BaMgBiH in P3m1, no. 156 / HSE06 / conduction-band effective mass: 0.24 m_0
CuTeSeCl in P21/c / LDA (remark: doubtful) / conduction-band effective mass: 0.51 m_0
NaTlCl4 in I41/a, no. 88 / TM / conduction-band effective mass: 0.47 m_0
Zn4SeSTe2 in I-4 / SG4 / conduction-band effective mass: 0.10 m_0
GaBP2 in P3m1 / MS0 / conduction-band effective mass: 0.40 m_0
K2AuAgO4 in Amm2 / PBEsol / conduction-band effective mass: 1.09 m_0
Pb2CdSe3 in P-3m1, no. 164 / PBEsol / conduction-band effective mass: 0.22 m_0
Zn2GeSe4 in I-42d / r2SCAN / conduction-band effective mass: 0.34 m_0